Simulation summary

Compound	Symmetry	Theory	Enthalpy of mixing ΔH_mix from the P3221 end members SiO2 and SnO2 [meV atom⁻¹]
SnSi2O6	C2	MACE-MPA-0 (machine-learned potential)	5.024